Simulation summary

r2SCAN+rVV10 run on cubic CdSe(110) covered by Cu3NbS4(110) finished: ideal work of separation (W_sep) = 0.615 J/m², d_min (film–substrate) = 2.30 Å, interface dipole barrier = 0.153 eV
r2SCAN+rVV10 run on I-4 ZnIn2Se4(100) on P4/nmm CaHI(001) finished: ideal work of separation (W_sep) = 0.163 J/m², d_min (film–substrate) = 3.81 Å, interface dipole barrier = 0.00265 eV
r2SCAN+rVV10 run on Gd2O3(110) covered by BeSe(110) finished: ideal work of separation (W_sep) = 1.96 J/m², d_min (film–substrate) = 1.52 Å, interface dipole barrier = 3.06 eV
r2SCAN+rVV10 run on Ga4GeO8(20-1) covered by Ta(111) (remark: this method failed a lab check: work of separation) finished: ideal work of separation (W_sep) = 2.23 J/m²
r2SCAN+rVV10 run on Sb2Se3(100) covered by Sr2TiO4(001) finished: ideal work of separation (W_sep) = 0.330 J/m², d_min (film–substrate) = 3.01 Å, interface dipole barrier = -0.652 eV
r2SCAN+rVV10 run on Hg2GeSe4(001) covered by hexagonal CuAlO2(10-10) finished: ideal work of separation (W_sep) = 0.401 J/m², d_min (film–substrate) = 2.79 Å, interface dipole barrier = -0.395 eV
r2SCAN+rVV10 run on rhombohedral MoS2(0001) covered by BeO(0001)A finished: ideal work of separation (W_sep) = 0.377 J/m², d_min (film–substrate) = 3.02 Å, interface dipole barrier = 0.0747 eV
r2SCAN+rVV10 with HSE06 band edges run on Hf2S(0001)/SrTe(100), lattice match 2 (remark: this method failed a lab check: a barrier's change between two metals on one substrate) finished: n-type barrier height = 0.160 eV, p-type barrier height = 2.04 eV
r²SCAN run on Co2NbTm2 (space group #71) finished: weight gain in the first step of aluminum uptake = 6.1 %
r2SCAN+rVV10 with HSE06 band edges run on Rb2Se(110)/monoclinic Ga2O3(100) heterointerface finished: hole barrier from Rb2Se into Ga2O3 = 2.18 eV, electron barrier from Ga2O3 into Rb2Se = 0.646 eV
r2SCAN+rVV10 run on CaF2(111) covered by MoP(0001) (remark: this method failed a lab check: work of separation) finished: ideal work of separation (W_sep) = 0.752 J/m²
r²SCAN run on CuGe2Hf (space group #129) finished: magnetic moment per atom = 0.00 μB per atom
HSE06 + SOC run on junction between InxGa1−xP (x = 0.3125) and AlxGa1−xP (x = 0.375) on In0.3125Ga0.6875P(110) finished: electron barrier from In0.3125Ga0.6875P into Al0.375Ga0.625P = -0.209 eV, hole barrier from In0.3125Ga0.6875P into Al0.375Ga0.625P = 0.141 eV, theoretical band gap of In0.3125Ga0.6875P = 2.15 eV, theoretical band gap of Al0.375Ga0.625P = 2.08 eV
r2SCAN+rVV10 run on Fm-3m Mg2Ge(110) on Pa-3 MgSe2(110), fit 2 finished: ideal work of separation (W_sep) = 1.44 J/m², d_min (film–substrate) = 2.59 Å, interface dipole barrier = -0.427 eV
r2SCAN+rVV10 run on BP(110) covered by BeSiN2(010) finished: ideal work of separation (W_sep) = 2.10 J/m², d_min (film–substrate) = 1.60 Å, interface dipole barrier = -1.14 eV
r2SCAN+rVV10 run on ZnO(11-20) covered by YPO4(110) finished: ideal work of separation (W_sep) = 0.731 J/m², d_min (film–substrate) = 1.98 Å, interface dipole barrier = 0.391 eV
r2SCAN+rVV10 run on I4/mmm In(101) on Pnma SrNbO3(010) finished: ideal work of separation (W_sep) = 1.09 J/m², d_min (film–substrate) = 3.44 Å, V_CPD = 1.63 eV
r²SCAN run on CaAgSi2 (space group Cmcm) (remark: the crystal is unstable) finished: energy released upon reaction with solid Ni = 3.16 eV per Ni atom
r2SCAN+rVV10 run on Im-3m Ta(110) on Im-3m V(110), fit 2 finished: ideal work of separation (W_sep) = 5.13 J/m², d_min (film–substrate) = 2.53 Å, V_CPD = 0.0220 eV
r2SCAN+rVV10 run on CaPdF6(01-12) covered by NbB(111) (remark: this method failed a lab check: work of separation) finished: ideal work of separation (W_sep) = 3.94 J/m²
r2SCAN+rVV10 run on orthorhombic CaSnO3(010) covered by t-HfO2(001) finished: ideal work of separation (W_sep) = 1.93 J/m², d_min (film–substrate) = 2.01 Å, interface dipole barrier = 1.35 eV
r²SCAN run on La3GaO6 (space group Cmc21) finished: crystal density = 6.12 g/cm^3, signed distance to the hull of all other phases (positive above) = -6 meV atom⁻¹, cohesive energy = 6.51 eV per atom
r2SCAN+rVV10 run on YScO3(001) covered by GaAs(110) finished: ideal work of separation (W_sep) = 1.45 J/m², d_min (film–substrate) = 1.93 Å, interface dipole barrier = 1.09 eV
HSE06 with spin-orbit coupling where it matters, averaged at 300 K, over all directions run on ordered CdTe0.25Se0.75 (space group #25) finished: HSE06 mean hole effective mass mh* = 0.47 m0